DFT results

crystal & symmetry & theory & maximum root-mean-square z component of the instantaneous local moment in DMFT [μ_B] & largest PM-state long-lived site magnetic moment along one axis calculated with DMFT [μ_B] \\
\hline
AgCuF$_3$ & P-1, no. 2 & r2SCAN+DMFT at 600 K, paramagnetic & 0.97 & 0.95 \\